crystal & symmetry & system & functional & remark & surface energy [J/m^2] \\
\hline
Cd$_3$ZnSn$_4$As$_8$ & P$\bar{4}$, no. 81 & (102) facet & r2SCAN+rVV10 & - & 0.73 \\
LiCaMgAlS$_4$ & Pc, no. 7 & (230) facet & r2SCAN meta-GGA & perhaps lowered by a distortion & 0.59 \\
Cs$_2$(NO$_3$)Br & Pnma, no. 62 & (001) facet & r2SCAN+rVV10 & - & 0.21 \\
ZnSi3P2 & Cmc21 & (001) surface & r2SCAN meta-GGA & may be polar & 0.81 \\
Li$_2$Zr$_3$Pt$_2$AuIn$_3$ & I$\bar{4}$m2, no. 119 & (116) facet & r2SCAN meta-GGA & - & 1.66 \\
Ti2VMo2C4 & P-3m1 & (10-13) surface & DFT (PBEsol) & - & 1.92 \\
BaIr$_2$Be$_2$ & Fddd, no. 70 & (111) facet & r2SCAN meta-GGA & - & 1.16 \\
Li$_3$NiIr$_5$Zn & Cm, no. 8 & (201) facet, NSP calculation & r2SCAN meta-GGA & - & 1.78 \\
Ba$_2$HgTaO$_6$ & Fm$\bar{3}$m, no. 225 & (331) facet & r2SCAN+rVV10 & - & 1.04 \\
two-layer pseudowollastonite (CaSiO$_3$) & C2/c, no. 15 & (10$\bar{1}$) facet & r2SCAN meta-GGA & - & 0.78 \\
ordered CsSn$_{0.5}$Ge$_{0.5}$ & I$\bar{4}$c2, no. 120 & (112) facet & r2SCAN meta-GGA & may be polar & 0.22 \\
ordered SbBr$_{2.5}$Cl$_{0.5}$ & P1, no. 1 & (010) facet & r2SCAN+rVV10 & - & 0.11 \\
Sr$_3$Mg$_6$Si$_5$ & P6$_3$/m, no. 176 & (11$\bar{2}$0) facet & r2SCAN meta-GGA & may be polar & 0.86 \\
LuTi$_2$B$_4$C & R$\bar{3}$m, no. 166 & (01$\bar{1}$8) facet & r2SCAN meta-GGA & - & 2.49 \\
Mg$_5$Pd$_5$Sb & Pmm2, no. 25 & (100) facet & r2SCAN+rVV10 & - & 1.20 \\
LiBC & P63/mmc & (0001) surface & r2SCAN meta-GGA & may be polar & 2.09 \\
Sc$_4$Zr$_2$Tc$_3$Al$_3$ & P$\bar{3}$m1, no. 164 & (20$\bar{2}$1) facet & r2SCAN meta-GGA & - & 1.94 \\
ordered In$_{0.5}$Al$_{0.5}$F$_2$ & Pmc2$_1$, no. 26 & (100) facet & r2SCAN meta-GGA & may be polar & 1.76 \\
Zn5In18AlO5N19 & Pm & (031) surface & r2SCAN+rVV10 & - & 1.58 \\
RuAs & P6$_3$/mmc, no. 194 & (10$\bar{1}$2) facet & r2SCAN meta-GGA & perhaps lowered by a distortion & 0.88 \\
SnSeS & P$\bar{3}$m1, no. 164 & (10$\bar{1}$4) facet & r2SCAN+rVV10 & - & 0.41 \\
WTc$_2$H & Immm, no. 71 & (012) facet & r2SCAN+rVV10 & - & 2.99 \\
Ta$_5$Mo$_4$B$_2$ & Cmmm, no. 65 & (111) facet & r2SCAN meta-GGA & - & 3.01 \\
ZrSn$_2$O$_6$ & Cmmm, no. 65 & (100) facet & r2SCAN meta-GGA & - & 1.30 \\